With r2SCAN+rVV10, we obtain for (CH3NH3)2AgInBr6 (space group P-3) an effective mass of holes in the a–b plane of 4.2 m0 and a hole effective mass along c of 3.7 m0.